Task: estimate the r2SCAN meta-GGA result for PdSbF6 in No. 225.
Answer: colour CIELAB (L*) 16, colour CIELAB (a*) 8, colour CIELAB (b*) -20 and colour CIELAB (C*) 21